Computed values

GGA-PBE predicts that the $\mathrm{B_{C}}$ defect in CNNbZr in R3m, #160 (dopant: B, 14.3%) has an electronic DOS in a window of about ±0.4 eV centered on the Fermi energy of 0.325 states/eV per atom. SevenNet-0 (machine-learned potential) predicts that the neutral $\mathrm{Bi_{Ru}}$ defect in BiO$_{3}$Ru in R3c, #161 (30-atom cell, chemical potentials of the pure elements) (remark: doubtful: it relaxed to a cell whose proportions differ from the given one's by over 8%) has an E$_{form}$ of -0.27 eV. GGA-PBEsol gives the (100) surface of C49 TiSi2 in Cmcm (7.0 Å film) a surface energy per unit area of 2.23 J/m^2. GGA-PBE gives the (100) surface of theta-Al2O3 in C2/m (22.9 Å film) an E$_{vac}$ − E$_{VBM}$ of 6.99 eV. BLYP gives the (110) Co$_{2}$CrSi surface in Fm$\bar{3}$m, #225 (film 6.0 angstroms in thickness) an electronic DOS in a window of about ±0.2 eV centered on the Fermi energy of 1.121 states/eV per atom, a spin polarisation in the vicinity of the Fermi level of 50.12 % and a maximum local spin moment of 2.691 Bohr magnetons. GGA-PBEsol gives the (10$\bar{1}$0) C14 zirconium dialuminide surface in P6$_{3}$/mmc, #194 (film 9.1 angstroms in thickness) a surface energy per unit area of 1.85 J/m^2. GGA-PBEsol gives the (11-20) surface of Al2CO in P-6m2 (5.2 Å film) an avg. NN distance r$_{NN}$ of 1.934 Å, a distance between the top and bottom atomic planes of the slab of 3.676 Å and a shortest nearest-neighbor distance of 1.914 Å. PET-OMat-S (machine-learned potential) gives NiO$_{6}$PbSrW in F$\bar{4}$3m, #216 a VRH shear modulus G of 63.85 GPa, a Young's modulus (Voigt–Reuss–Hill average) of 166.0 GPa, a largest normal-mode wavenumber at the simulation cell's Brillouin-zone center of 825.1 cm⁻¹, a Poisson's ratio ν$_{H}$ in the Hill approximation of 0.300, a speed of sound (longitudinal, polycrystalline) of 5.247 km/s and a transverse sound velocity v$_{t}$ of the polycrystalline aggregate of 2.804 km/s. r2SCAN+D3(BJ) predicts that the (11$\bar{2}$0) ordered In$_{0.5}$Al$_{0.5}$P$_{0.5}$Sb$_{0.5}$ surface in R3m, #160 (film 6.4 angstroms in thickness) has an E$_{vac}$ − E$_{CBM}$ of 4.64 eV. GGA-PBEsol gives a neutral O vacancy (site 4 of 4) in HfWO5 in Pmma (28-atom cell) (remark: doubtful) a total magnetization of the cell of 0.166 Bohr magnetons and a maximum local spin moment of 0.034 Bohr magnetons. HSE06@PBE gives the (010) surface of GaAl2PAs2 in Imm2 (18.0 Å film) a calculated energy gap of 1.69 eV. GGA-PBE gives the (110) surface of WGeSi in I4mm (9.2 Å film) an electronic DOS in a window of about ±0.2 eV centered on the Fermi energy of 0.591 states/eV per atom.